Calculated properties

BaSnO2 (Pmmn) by DFT-HSE06 → ΔEf -1.98 eV per atom